Simulation summary

the gas-phase ligand exchange MoF5 + SiH2Cl2 → MoHF4 + SiHCl2F by ωB97M-V//ωB97X-D3(BJ) (remark: not checked against measurements) → ΔH_r(T = 298 K) -59.7 kJ mol⁻¹, reaction free energy ΔG at 100 °C and 1 bar -60.4 kJ mol⁻¹, reaction free energy ΔG at 200 °C and 1 bar -61.1 kJ mol⁻¹, reaction free energy ΔG at 300 °C and 1 bar -61.8 kJ mol⁻¹, reaction free energy ΔG at 400 °C and 1 bar -62.6 kJ mol⁻¹
the gas-phase ligand exchange Ni(tmeda)Cl2 + AlI3 → Ni(tmeda)ClI + AlClI2, tmeda: tetramethylethylenediamine by r²SCAN-D4//ωB97X-D3(BJ) (remark: not checked against measurements) → ΔH_r(T = 298 K) -26.9 kJ mol⁻¹
gas-phase protolysis Ni(tmeda)Cl2 + (CH3)2NNH2 → Ni(CH3N(CH3)NH)(tmeda)Cl + HCl, tmeda: tetramethylethylenediamine by PW6B95-D3(BJ)//ωB97X-D3(BJ) (remark: the same calculation in ωB97M-V missed its lab check on transition metals' reaction enthalpies; a ground state's spin is unsure) → ΔH_r(T = 298 K) 129.4 kJ mol⁻¹
homogeneous gas reaction in which HfHCl3 and SiH4 swap ligands to yield HfH2Cl2 and SiH3Cl by PW6B95-D3(BJ)//ωB97X-D3(BJ) (remark: not checked against measurements) → ΔH_r(T = 298 K) 126.2 kJ mol⁻¹
abstraction Al(CH3)2Cl(g) + GeH3(g) → Al(CH3)2(g) + GeH3Cl(g) by ωB97M-V//ωB97X-D3(BJ) → ΔH_r(T = 298 K) 115.7 kJ mol⁻¹, reaction free energy ΔG at 100 °C and 1 bar 117.1 kJ mol⁻¹, reaction free energy ΔG at 200 °C and 1 bar 117.4 kJ mol⁻¹, reaction free energy ΔG at 300 °C and 1 bar 117.7 kJ mol⁻¹, reaction free energy ΔG at 400 °C and 1 bar 117.9 kJ mol⁻¹
gas-phase reaction MoO2Br2 + Si(OOH)(OSiH3)3 → MoO(OOSi(OSiH3)3)(OH)Br2, second reactant: a molecular model of a hydroperoxide; surface modeled: silica by r²SCAN-D4//ωB97X-D3(BJ) (remark: not checked against measurements; the new group bends back onto the metal, which a surface may not allow) → ΔH_r(T = 298 K) -28.7 kJ mol⁻¹
homogeneous gas reaction in which RuH(O)F3 and AlH3 swap ligands to yield RuH2(O)F2 and AlH2F by PW6B95-D3(BJ)//ωB97X-D3(BJ) (remark: not checked against measurements; a species has a lower, rearranged form) → ΔH_r(T = 298 K) -223.7 kJ mol⁻¹
RhCl(PF3) + PH3 → RhH(PH2)Cl(PF3) (gas phase, oxidative addition) by r²SCAN-D4//ωB97X-D3(BJ) (remark: the same calculation in ωB97M-V missed its lab check on transition metals' reaction enthalpies; a species has a lower, rearranged form) → ΔH_r(T = 298 K) -184.7 kJ mol⁻¹
the gas-phase ligand exchange GeCl3CH3 + Al(CH3)3 → GeCl2(CH3)2 + Al(CH3)2Cl by PBE0-D3(BJ)//ωB97X-D3(BJ) (remark: not checked against measurements) → ΔH_r(T = 298 K) -102.0 kJ mol⁻¹
gas-phase ligand scrambling AlHF2 + AlH3 → 2 AlH2F by PW6B95-D3(BJ)//ωB97X-D3(BJ) (remark: not checked against measurements) → ΔH_r(T = 298 K) -3.6 kJ mol⁻¹
the gas-phase insertion GeCl4 + SiHCl → GeCl3SiHCl2 by r²SCAN-D4//ωB97X-D3(BJ) → ΔH_r(T = 298 K) -255.4 kJ mol⁻¹
the gas-phase protolysis HfCl4 + HN(CH3)2 → Hf(N(CH3)2)Cl3 + HCl by r²SCAN-D4//ωB97X-D3(BJ) (remark: the same calculation in ωB97M-V missed its lab check on transition metals' reaction enthalpies) → ΔH_r(T = 298 K) 64.2 kJ mol⁻¹
reaction of Hf(OH)3I with H2O to form Hf(OH)4 and HI in the gas phase by ωB97M-V//ωB97X-D3(BJ) (remark: this method missed its lab check on transition metals' reaction enthalpies) → ΔH_r(T = 298 K) 24.2 kJ mol⁻¹, reaction free energy ΔG at 100 °C and 1 bar 20.0 kJ mol⁻¹, reaction free energy ΔG at 200 °C and 1 bar 18.9 kJ mol⁻¹, reaction free energy ΔG at 300 °C and 1 bar 17.7 kJ mol⁻¹, reaction free energy ΔG at 400 °C and 1 bar 16.3 kJ mol⁻¹
reaction of CoCl2 with CH3OH to form Co(CH3O)Cl and HCl in the gas phase by PBE0-D3(BJ)//ωB97X-D3(BJ) (remark: the same calculation in ωB97M-V missed its lab check on transition metals' reaction enthalpies) → ΔH_r(T = 298 K) 60.9 kJ mol⁻¹
formation of CH3SiH(CH3)SiCl2CH3 from SiH(CH3)3 and SiCl2 via gas-phase insertion by PBE0-D3(BJ)//ωB97X-D3(BJ) → ΔH_r(T = 298 K) -170.6 kJ mol⁻¹
Ta(N(CH3)2)5 + CH3OH → Ta(N(CH3)2)4(CH3O) + HN(CH3)2 (gas phase) by ωB97M-V//ωB97X-D3(BJ) (remark: this method missed its lab check on transition metals' reaction enthalpies) → ΔH_r(T = 298 K) -62.7 kJ mol⁻¹, reaction free energy ΔG at 100 °C and 1 bar -73.0 kJ mol⁻¹, reaction free energy ΔG at 200 °C and 1 bar -75.1 kJ mol⁻¹, reaction free energy ΔG at 300 °C and 1 bar -77.0 kJ mol⁻¹, reaction free energy ΔG at 400 °C and 1 bar -78.8 kJ mol⁻¹